- ZrO₂(1̄11) (monoclinic, hydroxylated, bridging OH at 4.5 nm⁻²), F atom (bonded to Xe, and to Zr of the surface) of intact adsorbed XeF2, adsorbed at an areal density of 0.75/nm²: r2SCAN on r2SCAN+rVV10 geometries (remark: at best metastable, as a reacted form is lower; less sure, as electrons probably drifted into a level that the hole pulls down) final-state partial charge on F from Bader analysis, including the charge of the core hole -0.02 e, number of electrons gained by the adsorbate on core-hole formation from Bader analysis, which overestimates the charge transfer 0.36
- amorphous In-Ga-Zn-O (In:Ga:Zn = 2:3:1), O atom (neighbours Ga at 1.83 Å (which has 4 O), Zn at 1.96 Å (4 O), In at 2.13 Å (6 O); 2.18 Å from the defect) at an O vacancy holding one H (charge +1; as H on metal; the missing O was bonded to 1 In, 2 Ga and 1 Zn; nearest metals Ga at 2.0 Å, Zn at 2.1 Å, In at 2.3 Å, Ga at 2.4 Å and Ga at 3.4 Å): r²SCAN (remark: such values missed their lab check; a learned potential made the glass; includes a lasting rearrangement of the glass) electric quadrupole coupling constant C_Q of the O-17 nucleus 4.63 MHz, ηQ 0.82
- wurtzite BeO, La(Be), direction-averaged, q = +1, n_def = 1e20 cm⁻³, carrier-phonon scattering not included: HSE06 (partly with r2SCAN force constants) + T-matrix and Boltzmann transport (remark: the same calculation in r2SCAN missed its lab check on dopants that give free carriers; the defect's scattering is probably a little low) kL (T = 200 K) 130 W/mK, kL (T = 400 K) 105 W/mK, kL (T = 600 K) 82.6 W/mK
- polar o-Hf₀.₅Zr₀.₅O₂ with 6.25% of the cations replaced by Ca and 3.12% of the O sites left vacant as compensation, (001) film, 0% biaxial strain, one Hf₁₅Zr₁₅Ca₂O₆₂ SQS: HSE06 on r2SCAN+rVV10 geometries (remark: not checked against measurements) theoretical band gap (counting any defect levels) 5.09 eV
- (Sc, P) co-doped monoclinic Hf₀.₅Zr₀.₅O₂ (P21/c) with 6.25% Sc and 6.25% P on the cation sites, fully relaxed, single Hf₁₄Zr₁₄Sc₂P₂O₆₄ SQS: HSE06 on r2SCAN+rVV10 geometries (remark: not checked against measurements) theoretical band gap (counting any defect levels) 5.37 eV
- product complex of the gas-phase protolysis Ru(EtCp)(dmpd) + HI → Ru(dmpd)I + EtCpH, singlet; EtCpH: 1-ethylcyclopentadiene, dmpd: 2,4-dimethylpentadienyl: ωB97X-D3(BJ) d(H–C) for the bond formed by the reaction 1.09 Å, Mayer bond index of the H-C bond that the reaction creates 0.94
- the reaction CH3CCCCH2* → CH3CC* + CH2C* on Al/Rh-terminated RhAl(110) precovered with 15.8 Al per nm², 1.01 nm² cell: harmonic transition-state theory on rev-vdW-DF2 (remark: this method missed its lab check on clean surfaces' barriers; the surface itself rearranges; only an estimate, as no saddle converged) decadic logarithm of the forward rate coefficient in s⁻¹ at 200 °C 0.7, decadic logarithm of the forward rate coefficient in s⁻¹ at 300 °C 2.8, decadic logarithm of the forward rate coefficient in s⁻¹ at 400 °C 4.3, common logarithm of the rate constant of the back reaction in s⁻¹ per site, at 300 °C and unit coverages 3.2
- alpha-quartz GeO₂ in P3₁21, Li(Ge): r2SCAN with HSE06 band edges zero-phonon line (ZPL) for electron capture at q = 0 2.83 eV, relaxation energy for electron capture in charge state 0 1.09 eV, average vibrational quantum for electron capture by a centre of charge 0 77 meV, Huang–Rhys factor (lower bound) for electron capture in the 0 charge state 14.1, classical NMP barrier (e⁻ capture, initial charge state 0) 0.69 eV, emission linewidth at 300 K for electron capture by the 0 charge state 0.72 eV
- bare Mo(110) surface, ordered monolayer of the alcohol C10H5F17O (R-OH → RO* + ½ H2, R = 1H,1H,2H,2H-perfluorodecyl), molecular coverage 3.58 nm⁻², 1 per periodic cell: r2SCAN+rVV10 on rev-vdW-DF2 geometries (remark: not checked against measurements) energy of reaction per attached molecule starting from the unfunctionalised substrate and the gas (negative if downhill) -2.68 eV, work function of the bare surface 4.76 eV
- alpha-cristobalite SiO₂ (101) surface carrying 4.9 × 10¹⁴ single silanols/cm², band of the umbrella of CH3 bonded to O (one mode per cell) at the reacting site after the step O-H* + Hf(MeCp)2Me(OMe) → O-Hf(MeCp)Me(OMe)* + MeCpH, supercell cross-section 1.6 nm²: rev-vdW-DF2 (remark: not checked against measurements; the product may have lower forms) infrared intensity I⊥ (per cell, field perpendicular to the surface plane) 0.5 km/mol
- chlorotrimethylsilane on the bare IrO₂(110) surface, coverage 0.83 per nm², reacted: split into SiC2H6Cl (on Ir and O) and CH3 (on Ir), 1 Si-C bond opened: rev-vdW-DF2 (remark: the same calculation in r2SCAN+rVV10 missed its lab check; the thin slab distorts; other products may be lower) energy change on reactive adsorption of the gas-phase molecule (negative if exothermic) -4.04 eV
- gaseous WH(CH3S)Cp2: ωB97X-D3(BJ) magnitude of the dipole moment 3.98 D
- Hf₀.₅Zr₀.₅O₂:Tm (12.5 cat%) in the monoclinic P21/c phase with compensating V_O on 3.12% of sites, fully relaxed, single Hf₁₄Zr₁₄Tm₄O₆₂ SQS: HSE06 (remark: not checked against measurements; 4f levels left out) theoretical band gap (counting any defect levels) 5.18 eV
- amorphous In-Zn oxide (In:Zn = 1:5), Zn atom (bonded to 3 O and 1 H; to 4 O without the defect; 1.79 Å from the defect) at an O vacancy holding one H (charge +1; as H on metal; the missing O was bonded to 4 Zn; nearest metals Zn at 1.9 Å, Zn at 1.9 Å, Zn at 2.1 Å, Zn at 2.6 Å and Zn at 3.2 Å): r²SCAN (remark: not checked against measurements; a learned potential made the glass; without the cell's charged background, about 0.2 eV higher per unit of positive charge; with the core hole its sign may differ) initial-state Zn 1s core-level shift (CLS) from the mean Zn binding energy in the defect-free film 0.87 eV, initial-state ΔBE(Zn 1s) vs. the same atom without the defect 0.77 eV
- wurtzite ZnS with 33.3% Ca on the cation sublattice, fully relaxed, single Zn₃₂Ca₁₆S₄₈ SQS: HSE06 (remark: not checked against measurements) kt² 17.8 %
- orthorhombic Mo₂C in Pbcn, lithium diffusing by the vacancy mechanism, on the Mo site, paired with a V_Mo, axes a < c < b: r²SCAN Bader charge of Li in the lowest-energy configuration 0.86 e, magnetic moment of Li in the lowest-energy state 0 μ_B, relaxation volume in the lowest-energy state -6.2 Å³, shortest Li-C distance in the lowest-energy state 2.08 Å
- H₃PO₄-assisted SiF₃-NHSi(OH)₃ + H2O reaction (aqueous Si–N cleavage, silicon nitride cluster model), 1 M etchant plus 3 more explicit water molecules, associative channel, second alternative to the lowest channel identified: LC-ωPBE-D3(BJ)/SMD//B3LYP-D4 (remark: this method missed its lab check; ωB97M-V's Si-N barriers are far below those from measured etch rates) activation free energy at 25 °C (largest rise from the reactants or any earlier minimum) 67.2 kJ/mol
- InN (space group P63mc) doped with 2.0×10²¹ cm⁻³ S (6.25% of the N sublattice), neutral dopants in a periodic supercell, undoped r2SCAN lattice parameters, without SOC: TASK on r2SCAN geometries (remark: the same calculation in HSE06 missed its lab check) theoretical energy gap change of the dopant-free host with an equal number of excess electrons in a homogeneous neutralizing background -0.103 eV, blue shift of the absorption edge of the undoped host at the same electron concentration in jellium 2.265 eV, m*e,opt of the undoped host at matched carrier density with jellium compensation 0.525 mₑ, unscreened free-carrier plasma energy of the undoped crystal with as many electrons and a uniform neutralising background 2.29 eV
- the reaction CHOH* → CH* + OH* on Si-terminated HfSi(210) (axes b < c < a): rev-vdW-DF2 (remark: not checked against measurements) ΔrE for separately adsorbed species -1.35 eV
- rhombohedral ZnInGaO₄ in R3m, Sn(Zn), ordered host, 1×10²⁰ defects per cm³ in charge state +2, excluding free-carrier scattering: PBEsol (partly with r2SCAN force constants) + T-matrix and Boltzmann transport (remark: the same calculation in r2SCAN missed its lab check on dopants that give free carriers; the defect's scattering is probably a little low; the real, disordered material conducts heat much less well) mean inverse phonon lifetime at 0.5 THz from defect-induced force-constant changes alone 0.0082 ns⁻¹, mean inverse phonon lifetime at 1 THz from defect-induced force-constant changes alone 0.16 ns⁻¹, mean inverse phonon lifetime at 1.5 THz from defect-induced force-constant changes alone 1.2 ns⁻¹
- single Co impurity atom in amorphous BN with sp² bonding, net charge 0, mean of per-cell minimum-energy sites: HSE06 on r2SCAN geometries (remark: not checked against measurements; the glass is a bond-switching model; the glass settled further in some cells; charge or spin leaves the guest in some cells; an electronic state is unsure) solution energy referenced to the isolated Co atom -2.13 eV
- reaction Ru(PhEt)(chd)* → Ru(PhEt)* + chd* on Ru(0001) precovered with 7.5 O per nm², 1.59 nm² cell, PhEt: ethylbenzene, chd: 1,3-cyclohexadiene: optB88-vdW//rev-vdW-DF2 (remark: the same calculation in rev-vdW-DF2 missed its lab check on clean surfaces' barriers; the path may rise further; only an estimate, as no saddle converged) transition-state energy relative to the adsorbed reactant 1.08 eV
- amorphous As₂Se₃ network, one He atom, at the minimum-energy site of one simulation cell, centre 2.98 Å from the closest atom of the guest-free glass, closest contact He···Se = 3.08 Å: r2SCAN+rVV10 (remark: not checked against measurements; a learned potential made the glass) binding energy of the dissolved species in the host (free gas as zero, negative if bound) 0.02 eV, ZPE term in the dissolution energy 0.02 eV
- 4H-SiC in P6₃mc, Mg(Si)–V(Si), ground-state configuration in each charge state: HSE06 (remark: the spin is unsure; not checked against measurements) lowest principal value of the defect elastic dipole, q = +1, Fermi energy at the valence-band maximum (expansion positive) 2.6 eV, intermediate principal component of the defect elastic dipole in charge state +1, Fermi energy at the valence-band maximum, positive for a defect that expands the host 16.2 eV, largest principal value of the elastic dipole tensor in charge state +1 with the Fermi level at the VBM (positive for lattice expansion) 21.0 eV
- phosphorus diffusing along a symmetric Σ3 (111)[11̄0] tilt boundary in FCC copper: RPBE (remark: the same calculation in r2SCAN missed its lab check) E_segr vs the solute in its ground-state site in bulk Cu (<0 = bound) -0.02 eV
- Ga dangling bond with three N back-bonds plus an added S atom near the interface between SiO₂ and the polar faces of GaN, 0.7 Å inside GaN from interface 1, SiO₂/GaN on the (0001) Ga face: HISS (remark: one site in one model; shallow levels aren't counted; a lower structure may be missing; the passivant also bonds to other atoms; the passivant doesn't stay bonded at the defect; the defect moves or rebonds away from this site; its rebonding leaves an atom further out short of a bond; its depth differs with its charge) stable defect charge at EF − EV = 0, with EV that of GaN 5 e, thermodynamically stable charge state at EF = E_CBM in GaN -1 e
- clean Ta(110) surface, surface Ta atom (bonded to 10 Ta, and to 2 C and Mo of the adsorbate; level with the adsorbate-free surface's top heavy atom) beside the adsorbed product of the step Mo(CO)6 → Mo(CO)5* + CO*, adsorbed at an areal density of 0.81/nm²: r2SCAN on r2SCAN+rVV10 geometries (remark: the product may have lower forms) ground-state q_Bader(Ta) 0.71 e, final-state partial charge on Ta from Bader analysis, including the charge of the core hole -0.05 e
- a-In-Ga-O (cation ratio In:Ga = 3:1), In atom (neighbours O at 2.03, 2.05, 2.15 and 2.21 Å; nearest metal Ga at 3.12 Å; 2.26 Å from the defect) at an O vacancy (charge +1; the missing O was bonded to 2 In and 1 Ga; nearest metals Ga at 1.7 Å, In at 2.3 Å, In at 2.4 Å, In at 3.1 Å and Ga at 3.5 Å): HSE06 on r2SCAN geometries (remark: not checked against measurements; a learned potential made the glass; this method's Ga and In couplings were 30 to 70% too small in two measured radicals; the isotropic part lacks core polarization; this form is never the stable one in HSE06) A_iso(¹¹⁵In) 63.3 MHz, ¹¹⁵In hyperfine interaction along the principal axis of weakest coupling 50.9 MHz, A_mid(¹¹⁵In) (hyperfine principal value of intermediate magnitude) 54.7 MHz, largest-magnitude principal value of the ¹¹⁵In hyperfine tensor 84.4 MHz
- Al vacancy near the interface of pseudomorphic Al₀.₅Ga₀.₅N on GaN(0001), 1.0 Å deep in Al₀.₅Ga₀.₅N, from interface 2 (N-polar (0001̄) GaN against Al₀.₅Ga₀.₅N), 4-fold N coordinated: HISS (remark: one site in one model; the same calculation in HSE06 missed its lab check) spacing of the (q/q−1) and (q+1/q) charge transition levels, U_eff = ε(q/q−1) − ε(q+1/q), at q = -1 0.61 eV, spacing of the (q/q−1) and (q+1/q) charge transition levels, U_eff = ε(q/q−1) − ε(q+1/q), at q = -2 0.40 eV
- the gas-phase ligand exchange Ru(CH3)Cp(CO)2 + GeH4 → RuHCp(CO)2 + GeH3CH3: r2SCAN-D4//ωB97X-D3(BJ) (remark: not checked against measurements; part of the path wasn't followed, so the barrier may be higher; a far lower saddle may exist) enthalpy of the singlet transition state for step 2 of 2 relative to the separated reactants at 298 K 167.1 kJ/mol
- near-interface O vacancy in a-SiO₂/β-Ga₂O₃(2̄01), 1.7 Å into the β-Ga₂O₃ layer from interface 2, site with 3 gallium neighbours: HSE06 (remark: one site in one model; a nearby site is lower; a lower state of another sort isn't counted; not converged with the cell's size; this method missed its lab check) (+2/0) charge transition level above the VBM of β-Ga₂O₃ 2.93 eV, transition level below conduction band of β-Ga2O3 (+2/0) 1.26 eV, (+2/0) charge transition level above the a-SiO₂ VBM 3.30 eV, E_CBM(a-SiO₂) − ε(+2/0) 4.17 eV
- wurtzite AlN in P6₃mc, Cd(Al), charge 0, spin 1/2, about C3v symmetry, nucleus: N with 3 Al at 1.83 to 1.87 Å and 1 Cd at 2.12 Å, 3.49 Å from the atom with the most spin, mean of 3 alike: HSE06 smallest-magnitude principal value of the ¹⁴N hyperfine tensor -1.78 MHz, ¹⁴N A-tensor eigenvalue of intermediate magnitude -1.82 MHz, A(¹⁴N) principal value (largest in magnitude) 7.62 MHz, core-polarization contribution to the ¹⁴N isotropic hyperfine coupling constant -3.05 MHz